First-principles data

We ran DFT-HSE06 on PtVMoSe₆ (space group Cm) (remark: doubtful: it includes the strain energy of another functional's geometry) and found that its formation energy from the elements is -0.6 eV per atom.

When a (110)-oriented surface of RbCrCl₃ (space group C2/c) (12.0-Å-thick slab) is calculated with vdW-DF2 (remark: not the ground state), the maximum spin magnetic moment on a single atom is 3.834 Bohr magnetons.

When Lu₂S₂Te (space group Immm) is calculated with SG4, the effective mass of electrons is 0.32 mₑ.

When a neutral S monovacancy (V_{S}) (site 1 of 2) in AgAuS₂ (space group P2₁/c) (32-site supercell) is calculated with DFT-r2SCAN, the average nearest-neighbor outward relaxation at the defect site is -0.219 Å and the largest atomic shift in the host crystal is 0.788 Å.

We ran SOGGA on neutral Ca on the Bi site (Ca_{Bi}) in CaRuBi₂O₈ (space group P2/m) (24-site supercell, all Δμ = 0 relative to the elemental phases) and found that its formation energy E_f is -2.8 eV.

When Cd substituting for In (next to 1 As and 3 Sb) in InAlAsSb (space group R3m) (1 in 8) is calculated with DFT-HSE06, the calculated HOMO-LUMO gap is 0.000 eV.

When Sn-site Al (Al_{Sn}) (site 2 of 2) in TiSn₄S₁₀ (space group P3̄m1) (sublattice concentration 1/16) is calculated with r2SCAN+rVV10, the M_tot per cell is 1 Bohr magnetons and the maximum spin magnetic moment on a single atom is 0.092 Bohr magnetons.

When Fe substituting for Ir in TaIrNiZn (space group I-4m2) (1 in 8) is calculated with DFT-PBEsol, the substitution energy E_sub is 1.0 eV.

We ran HISS on a (112̄0)-oriented surface of AlSnS₂ (space group R3̄m) (3.5-Å-thick slab) (remark: doubtful: it includes the strain energy of another functional's geometry) and found that its surface energy is 0.2 J m-2.

When AgTlS (space group Pnma) is calculated with PET-MAD-S 1.6 (machine-learned potential) (remark: doubtful: it relaxed to a cell whose proportions differ from the given one's by over 8%), the mean atomic volume is 25 Å^3/atom.

When a neutral Cu vacancy (site 1 of 3) in La4Cu3Bi8 (space group P-4m2) (30-atom cell) is calculated with DFT-r2SCAN, the electronic DOS in a window of about ±0.4 eV centered on the Fermi energy is 0.405 states/eV per atom.

We ran DFT-HSE06 on a (101̄0)-oriented surface of Rb₂LiCrI₆ (space group P3̄m1) (20.5-Å-thick slab) and found that its electron affinity χ is 3.9 eV.

When a Rh substitutional (Rh_{Fe}) in epsilon-Fe (sublattice concentration 1/36) is calculated with DFT-r2SCAN (remark: doubtful: the cells may be in different spin or electronic states, so their differences needn't come from the stated change), the M_tot per cell is 91.53 Bohr magnetons.

We ran DFT-r2SCAN on Ni substituting for Rh in RhCo3Al4 (space group P4/mmm) (1 in 4) (remark: doubtful) and found that its substitution energy E_sub is 0.6 eV.

We ran DFT-r2SCAN on a neutral Ga monovacancy (V_{Ga}) in Li₂TlGaSe₄ (space group I4̄) (64-site supercell) (remark: doubtful) and found that its calculated maximum gap around the Fermi energy is 0.576 eV.

When In-site Sb (Sb_{In}) (11-fold site) in Pd₂In₃ (space group P3̄m1) (sublattice concentration 1/18) is calculated with DFT-r2SCAN, the a is 4.566 Å, the c lattice constant is 5.558 Å, the average distance from the dopant site to its 11 nearest neighbors is 3.049 Å and the per-atom volume change ΔV/V_0 is 0.579 %.

When MnPdNi₂ (space group P4/mmm) is calculated with TASK, the electronic DOS in a window of about ±0.4 eV centered on the Fermi energy is 0.642 states/eV per atom, the spin polarisation in the vicinity of the Fermi level is -58.76 % and the maximum spin magnetic moment on a single atom is 3.955 Bohr magnetons.

When Se-site As (As_{Se}) in RbFeSe₂ (space group C2/c) (sublattice concentration 1/16) is calculated with r2SCAN+rVV10 (remark: doubtful), the calculated maximum gap around the Fermi energy is 0.466 eV.

When a (001)-oriented surface of RbPO₃ (space group P2₁/c) (12.0-Å-thick slab) is calculated with DFT-r2SCAN, the electron affinity χ is 0.6 eV.

We ran DFT-r2SCAN on a neutral Li interstitial (Liᵢ) in ordered In₂.₅Ga₀.₅N₂As (space group Cm) (24-site supercell) and found that its electronic DOS in a window of about ±0.4 eV centered on the Fermi energy is 0.091 states/eV per atom.

When the (100) surface of Zr4TiIn3 (space group I4/mmm) (10.8 Å film) is calculated with vdW-DF3-opt2 (remark: doubtful: it includes the strain energy of another functional's geometry), the surface energy is 1.6 J m-2.

We ran DFT-r2SCAN on a neutral Ga-on-Sc antisite in ScNi4Ga (space group Cmmm) (36-atom cell) and found that its average nearest-neighbor outward relaxation at the defect site is -0.020 Å and its largest atomic shift in the host crystal is 0.150 Å.

We ran DFT-PBEsol on a (110) film of Ta3NbMn2 (about 9 Å thick ({110} on the underlying cubic axes), with Ti for the outermost Mn) and found that its average nearest-neighbor distance is 2.652 Å, its thickness d from the bottommost to the topmost atom is 6.771 Å and its substituent–host nearest-neighbor distance in the film is 2.683 Å.

We ran PET-OMat-S (machine-learned potential) on a neutral Li interstitial (Liᵢ) in Na₃Mg₂BiO₆ (space group C2/m) (36-site supercell, all Δμ = 0 relative to the elemental phases) and found that its formation energy E_f is -0.4 eV.